Calculated properties

1. non-crystalline In–Ga–Zn oxide with [In]:[Ga]:[Zn] = 3:2:1, O atom (neighbours Ga at 1.82 Å (which has 4 O), In at 2.15 Å (6 O), In at 2.35 Å (6 O), In at 2.52 Å (7 O)), quenched structure 4, no defects, broadening of 1 eV, energy axis shifted so the ZnO peak matches experiment: r²SCAN with half a core hole (remark: not checked against measurements; a learned potential made the glass) O K-edge XAS peak cross-section (1st of 3 peaks) 1.22 Mb, peak absorption cross section at the oxygen K edge (2nd peak out of 3) 0.84 Mb, absolute height of the 3rd of 3 oxygen K-edge absorption peaks 0.71 Mb
2. gallium zinc oxide (amorphous, 1 Ga per 2 Zn), O atom (neighbours Ga at 1.79 Å (which has 4 O), Zn at 1.87 Å (4 O), Zn at 1.93 Å (4 O)), quenched structure 2, no defects, broadening of 1 eV, energy axis shifted so the ZnO peak matches experiment: r²SCAN with a full core hole (remark: not checked against measurements; a learned potential made the glass) O K-edge XAS peak cross-section (1st of 2 peaks) 1.05 Mb, peak absorption cross section at the oxygen K edge (2nd peak out of 2) 0.38 Mb
3. non-crystalline In–Ga–Zn oxide with [In]:[Ga]:[Zn] = 2:3:1, O atom (neighbours Zn at 1.96 Å (which has 4 O), In at 2.11 Å (5 O), In at 2.23 Å (6 O), In at 2.46 Å (5 O); 2.14 Å from the defect) at an O vacancy (charge +2; the missing O was bonded to 2 In and 1 Ga; nearest metals In at 1.7 Å, Ga at 2.1 Å, In at 2.5 Å, Ga at 2.8 Å and Zn at 3.0 Å), spectrum broadened by 1 eV, photon energies calibrated using the experimental ZnO peak: LAK with a full core hole on r²SCAN geometries (remark: not checked against measurements; a learned potential made the glass; includes a lasting rearrangement of the glass) O K-edge XAS peak cross-section (1st of 2 peaks) 1.20 Mb, peak absorption cross section at the oxygen K edge (2nd peak out of 2) 0.74 Mb
4. gallium zinc oxide (amorphous, 5 Ga per 1 Zn), O atom (neighbours Ga at 1.77 Å (which has 4 O), Ga at 1.79 Å (5 O)), quenched structure 1, no defects, broadening of 1 eV, energy axis shifted so the ZnO peak matches experiment: LAK with a full core hole on r²SCAN geometries (remark: not checked against measurements; a learned potential made the glass) O K-edge XAS peak cross-section (1st of 2 peaks) 0.87 Mb, peak absorption cross section at the oxygen K edge (2nd peak out of 2) 0.83 Mb
5. indium gallium oxide (amorphous, 1 In per 2 Ga), O atom (neighbours Ga at 1.83 Å (which has 4 O), Ga at 1.85 Å (4 O), In at 2.53 Å (6 O); 2.79 Å from the defect) at an O vacancy (charge +2; the missing O was bonded to 1 In and 3 Ga; nearest metals Ga at 1.8 Å, Ga at 2.3 Å, In at 2.8 Å, Ga at 3.2 Å and Ga at 3.5 Å), spectrum broadened by 1 eV, photon energies calibrated using the experimental ZnO peak: r²SCAN with a full core hole (remark: not checked against measurements; a learned potential made the glass) O K-edge XAS peak cross-section (1st of 2 peaks) 1.03 Mb, peak absorption cross section at the oxygen K edge (2nd peak out of 2) 0.95 Mb
6. amorphous Ga-Zn oxide (Ga:Zn = 1:1), O atom (neighbours Ga at 1.86 Å (which has 4 O), Ga at 1.89 Å (4 O), Ga at 1.89 Å (4 O)), defect-free, quenched sample 6, 1 eV broadening, energy scale calibrated to ZnO's measured peak: LAK with a full core hole on r²SCAN geometries (remark: not checked against measurements; a learned potential made the glass) O K-edge XAS peak cross-section (1st of 2 peaks) 1.15 Mb, peak absorption cross section at the oxygen K edge (2nd peak out of 2) 1.00 Mb
7. amorphous In-Ga-Zn oxide (In:Ga:Zn = 10:1:1), O atom (neighbours In at 2.15 Å (which has 5 O), In at 2.17 Å (6 O), In at 2.20 Å (6 O), In at 2.24 Å (6 O)), defect-free, quenched sample 7, 1 eV broadening, energy scale calibrated to ZnO's measured peak: LAK with a full core hole on r²SCAN geometries (remark: not checked against measurements; a learned potential made the glass) O K-edge XAS peak cross-section (1st of 3 peaks) 1.05 Mb, peak absorption cross section at the oxygen K edge (2nd peak out of 3) 0.53 Mb, absolute height of the 3rd of 3 oxygen K-edge absorption peaks 0.74 Mb
8. non-crystalline In–Ga–Zn oxide with [In]:[Ga]:[Zn] = 1:3:6, O atom (neighbours Ga at 1.82 Å (which has 4 O), Ga at 1.95 Å (5 O), In at 2.12 Å (6 O)), quenched structure 6, no defects, broadening of 1 eV, energy axis shifted so the ZnO peak matches experiment: LAK with a full core hole on r²SCAN geometries (remark: not checked against measurements; a learned potential made the glass) O K-edge XAS peak cross-section (1st of 3 peaks) 1.05 Mb, peak absorption cross section at the oxygen K edge (2nd peak out of 3) 0.84 Mb, absolute height of the 3rd of 3 oxygen K-edge absorption peaks 0.42 Mb
9. non-crystalline In–Ga–Zn oxide with [In]:[Ga]:[Zn] = 3:1:1, O atom (neighbours In at 2.06 Å (which has 6 O), In at 2.07 Å (5 O), In at 2.14 Å (5 O)), quenched structure 6, no defects, broadening of 1 eV, energy axis shifted so the ZnO peak matches experiment: r²SCAN with half a core hole (remark: not checked against measurements; a learned potential made the glass) O K-edge XAS peak cross-section (1st of 3 peaks) 1.17 Mb, peak absorption cross section at the oxygen K edge (2nd peak out of 3) 0.59 Mb, absolute height of the 3rd of 3 oxygen K-edge absorption peaks 0.66 Mb
10. indium zinc oxide (amorphous, 2 In per 1 Zn), O atom (neighbours Zn at 1.96 Å (which has 4 O), Zn at 2.01 Å (5 O), In at 2.09 Å (5 O), In at 2.52 Å (6 O)), quenched structure 2, no defects, broadening of 1 eV, energy axis shifted so the ZnO peak matches experiment: r²SCAN with half a core hole (remark: not checked against measurements; a learned potential made the glass) maximum cross section σ_max of the sole O K-edge absorption peak 1.28 Mb
11. indium gallium oxide (amorphous, 1 In per 5 Ga), O atom (neighbours Ga at 1.86 Å (which has 4 O), Ga at 1.88 Å (4 O), Ga at 1.96 Å (3 O); 2.9 Å from the defect) at an O vacancy (charge 0; the missing O was bonded to 3 Ga; nearest metals Ga at 1.4 Å, Ga at 1.5 Å, Ga at 2.3 Å, Ga at 2.7 Å and Ga at 3.4 Å), spectrum broadened by 1 eV, photon energies calibrated using the experimental ZnO peak: r²SCAN with half a core hole (remark: not checked against measurements; a learned potential made the glass; includes a lasting rearrangement of the glass) O K-edge XAS peak cross-section (1st of 3 peaks) 1.37 Mb, peak absorption cross section at the oxygen K edge (2nd peak out of 3) 1.39 Mb, absolute height of the 3rd of 3 oxygen K-edge absorption peaks 0.46 Mb
12. indium gallium oxide (amorphous, 3 In per 1 Ga), O atom (of a hydroxyl; neighbours In at 2.25 Å (which has 6 O), In at 2.25 Å (6 O), In at 2.63 Å (6 O); H at 0.972 Å; 0.97 Å from the defect) at interstitial H (charge +1; as a hydroxyl; nearest metals Ga at 2.5 Å, In at 2.5 Å, In at 2.6 Å, In at 2.6 Å and In at 3.1 Å), spectrum broadened by 1 eV, photon energies calibrated using the experimental ZnO peak: LAK with a full core hole on r²SCAN geometries (remark: not checked against measurements; a learned potential made the glass) O K-edge XAS peak cross-section (1st of 2 peaks) 1.73 Mb, peak absorption cross section at the oxygen K edge (2nd peak out of 2) 1.03 Mb
13. non-crystalline In–Ga–Zn oxide with [In]:[Ga]:[Zn] = 3:1:2, O atom (neighbours Ga at 1.86 Å (which has 4 O), Ga at 1.89 Å (4 O), Ga at 1.98 Å (3 O); 3.29 Å from the defect) at an O vacancy (charge 0; the missing O was bonded to 2 In, 1 Ga and 1 Zn; nearest metals In at 1.7 Å, Ga at 1.8 Å, In at 2.7 Å, Zn at 2.7 Å and Ga at 3.6 Å), spectrum broadened by 1 eV, photon energies calibrated using the experimental ZnO peak: LAK with a full core hole on r²SCAN geometries (remark: not checked against measurements; a learned potential made the glass) O K-edge XAS peak cross-section (1st of 3 peaks) 1.22 Mb, peak absorption cross section at the oxygen K edge (2nd peak out of 3) 0.73 Mb, absolute height of the 3rd of 3 oxygen K-edge absorption peaks 0.34 Mb
14. non-crystalline In–Ga–Zn oxide with [In]:[Ga]:[Zn] = 1:1:2, O atom (neighbours In at 2.04 Å (which has 5 O), In at 2.12 Å (6 O), In at 2.23 Å (6 O), Zn at 2.25 Å (5 O); 3.05 Å from the defect) at an O vacancy (charge +2; the missing O was bonded to 2 In, 1 Ga and 1 Zn; nearest metals In at 2.3 Å, Zn at 2.5 Å, Ga at 2.8 Å, In at 2.8 Å and Ga at 3.0 Å), spectrum broadened by 1 eV, photon energies calibrated using the experimental ZnO peak: r²SCAN with half a core hole (remark: not checked against measurements; a learned potential made the glass) O K-edge XAS peak cross-section (1st of 3 peaks) 0.91 Mb, peak absorption cross section at the oxygen K edge (2nd peak out of 3) 0.90 Mb, absolute height of the 3rd of 3 oxygen K-edge absorption peaks 0.76 Mb
15. low-density a-InGaZnO4 (ρ = 4.75 g/cm³), O atom (neighbours Ga at 1.81 Å (which has 3 O), Ga at 1.91 Å (4 O), In at 2.22 Å (5 O); 3.14 Å from the defect) at an O vacancy (charge +2; the missing O was bonded to 1 In and 1 Ga; nearest metals In at 2.4 Å, Ga at 2.5 Å, In at 3.0 Å, Ga at 3.3 Å and Zn at 3.3 Å), spectrum broadened by 1 eV, photon energies calibrated using the experimental ZnO peak: LAK with a full core hole on r²SCAN geometries (remark: not checked against measurements; a learned potential made the glass; includes a lasting rearrangement of the glass) O K-edge XAS peak cross-section (1st of 4 peaks) 1.35 Mb, peak absorption cross section at the oxygen K edge (2nd peak out of 4) 0.60 Mb, absolute height of the 3rd of 4 oxygen K-edge absorption peaks 0.70 Mb, oxygen K-edge X-ray absorption cross section at peak 4 of 4 0.48 Mb
16. indium zinc oxide (amorphous, 1 In per 5 Zn), O atom (neighbours Zn at 1.94 Å (which has 4 O), Zn at 1.95 Å (4 O), Zn at 2.02 Å (4 O), In at 2.23 Å (6 O); 3.99 Å from the defect) at an O vacancy (charge 0; the missing O was bonded to 2 In and 2 Zn; nearest metals In at 1.2 Å, Zn at 2.0 Å, In at 2.5 Å, Zn at 2.7 Å and Zn at 3.6 Å), spectrum broadened by 1 eV, photon energies calibrated using the experimental ZnO peak: r²SCAN with a full core hole (remark: not checked against measurements; a learned potential made the glass) O K-edge XAS peak cross-section (1st of 3 peaks) 0.96 Mb, peak absorption cross section at the oxygen K edge (2nd peak out of 3) 1.02 Mb, absolute height of the 3rd of 3 oxygen K-edge absorption peaks 0.40 Mb